Calculated properties

crystal; system; functional; remark; result
Ru on Mo's site in amorphous MoN; mean over sites; PBEsol on r2SCAN geometries; "not checked against measurements; a learned potential made the glass; only 2 sites gave a value; sites were chosen for an easy hop of the host's atom"; "energy gained on bringing a Mo vacancy from far away to a neighbouring site 0.12 eV; vacancy-mechanism activation energy referenced to Mo self-diffusion, ΔE_m − E_b with E_b positive for attraction -0.38 eV"
Al substituted at the Mo position in non-crystalline Mo2C; site-averaged; RPBE on r2SCAN geometries; "not checked against measurements; a learned potential made the glass; sites were chosen for an easy hop of the host's atom"; "energy gained on bringing a Mo vacancy from far away to a neighbouring site 0.22 eV; E_m (hop into adjacent Mo vacancy) 0.36 eV; vacancy-mechanism activation energy referenced to Mo self-diffusion, ΔE_m − E_b with E_b positive for attraction -0.92 eV"
Si substituted at the Mo position in non-crystalline MoN; site-averaged; RPBE on r2SCAN geometries; "not checked against measurements; a learned potential made the glass; some hops don't start from their lowest state; only 1 site gave a value; sites were chosen for an easy hop of the host's atom"; "energy gained on bringing a Mo vacancy from far away to a neighbouring site 0.57 eV; vacancy-mechanism activation energy referenced to Mo self-diffusion, ΔE_m − E_b with E_b positive for attraction -1.32 eV"
Ta substituted at the Mo position in non-crystalline MoN; site-averaged; PBEsol on r2SCAN geometries; "not checked against measurements; a learned potential made the glass; only 2 sites gave a value; sites were chosen for an easy hop of the host's atom"; "energy gained on bringing a Mo vacancy from far away to a neighbouring site 0.24 eV; vacancy-mechanism activation energy referenced to Mo self-diffusion, ΔE_m − E_b with E_b positive for attraction -0.57 eV"
Ru substituted at the Mo position in non-crystalline Mo2C; site-averaged; PBEsol on r2SCAN geometries; "not checked against measurements; a learned potential made the glass; some hops differ from the host atom's; sites were chosen for an easy hop of the host's atom"; "energy gained on bringing a Mo vacancy from far away to a neighbouring site 0.13 eV; vacancy-mechanism activation energy referenced to Mo self-diffusion, ΔE_m − E_b with E_b positive for attraction -0.06 eV"
W substituted at the Mo position in non-crystalline MoN; site-averaged; r²SCAN; "not checked against measurements; a learned potential made the glass; sites were chosen for an easy hop of the host's atom"; "energy gained on bringing a Mo vacancy from far away to a neighbouring site 0.09 eV; E_m (hop into adjacent Mo vacancy) 1.44 eV; vacancy-mechanism activation energy referenced to Mo self-diffusion, ΔE_m − E_b with E_b positive for attraction 0.06 eV"